r²SCAN-D4/SMD//B3LYP-D4 run on transformation of CH3C(O)OOH plus SiH2(GeH3)2 into CH3COOH plus SiH(OH)(GeH3)2 under aqueous conditions, 1 M undissociated species in pure water, implicit solvent only (remark: checked against only a few measurements) finished: Gibbs energy of reaction at 25 °C = -392.0 kJ/mol
CCSD(T)//PBE0-D3(BJ) run on gas-phase reaction SeH(SiH3) → Se + SiH4 (remark: not checked against measurements) finished: reaction enthalpy at 298 K = 244.2 kJ/mol